1. Ge2Si3C5 (Imm2), isolated sheet, 2-layer-thick film: rVV10 electronic DOS in a window of about ±0.2 eV centered on the Fermi energy 0.140 states/eV per atom
2. Ag2H2F5 (Immm): PBEsol electronic DOS in a window of about ±0.2 eV centered on the Fermi energy 0.499 states/eV per atom